{"compound": "Cl2 K1 P1 Pb2", "space_group": "P-6m2", "method": "DFT-PBEsol", "lowest zone-center optical phonon frequency (negative if imaginary) [cm-1]": 42.39}
{"compound": "As1 Bi1 Ga1 P1", "space_group": "Pmm2", "method": "PET-MAD-S 1.6 (machine-learned potential)", "lowest zone-center optical phonon frequency (negative if imaginary) [cm-1]": 54.67}
{"compound": "kotulskite (palladium monotelluride)", "space_group": "P6_3/mmc", "method": "DFT-PBEsol", "lowest zone-center optical phonon frequency (negative if imaginary) [cm-1]": 77.56}
{"compound": "InScZnO4 (indium scandium zinc oxide)", "space_group": "R3m", "method": "DFT (LDA)", "lowest zone-center optical phonon frequency (negative if imaginary) [cm-1]": 81.12, "direction-averaged optical dielectric constant": 4.586, "static refractive index n(0) averaged over directions": 2.142}
{"compound": "As1 Ga2 P1", "space_group": "C2", "system": "in the unit cell of In2PAs", "method": "PET-MAD-S 1.6 (machine-learned potential)", "lowest zone-center optical phonon frequency (negative if imaginary) [cm-1]": 81.14}
{"compound": "O3-type sodium chromium oxide", "system": "uniaxial strain ε = -2% along [1-100]", "method": "MACE-MPA-0+D3(BJ) (machine-learned potential)", "remark": "not the ground state", "lowest zone-center optical phonon frequency (negative if imaginary) [cm-1]": 183.3}
{"compound": "wurtzite CdSe", "space_group": "P63mc", "method": "DFT (LDA)", "lowest zone-center optical phonon frequency (negative if imaginary) [cm-1]": 31.20}
{"compound": "RbCl", "space_group": "Pm-3m", "system": "+2% biaxial strain in the (111) plane", "method": "DFT-PBE", "lowest zone-center optical phonon frequency (negative if imaginary) [cm-1]": 69.32, "direction-averaged optical dielectric constant": 2.558, "static refractive index n(0) averaged over directions": 1.599, "birefringence n_∥ − n_⊥ relative to the optic axis": 0.006, "lab value": "unstrained RbCl (cubic, Fm-3m): refractive index 1.493 (at 589 nm, 298 K); unstrained RbCl (phase not stated): electronic permittivity 2.2 (from n squared)"}
{"compound": "Cd2SeSO8", "space_group": "Amm2", "method": "SevenNet-0 (machine-learned potential)", "lowest zone-center optical phonon frequency (negative if imaginary) [cm-1]": 52.44}
{"compound": "WCo3Si8 (tungsten cobalt silicide)", "space_group": "Cmmm", "method": "GFN1-xTB (tight binding)", "remark": "doubtful: it relaxed to a cell whose proportions differ from the given one's by over 8%", "lowest zone-center optical phonon frequency (negative if imaginary) [cm-1]": -81.73}
{"compound": "CdZn2O3", "space_group": "P63mc", "system": "+1.6% uniaxial strain along [0001]", "method": "DFT-r2SCAN", "lowest zone-center optical phonon frequency (negative if imaginary) [cm-1]": 28.93}
{"compound": "AlCu intermetallic", "space_group": "R-3m", "system": "uniaxial strain ε = +2.4% along [0001]", "method": "DFT-PBEsol", "lowest zone-center optical phonon frequency (negative if imaginary) [cm-1]": 161.2}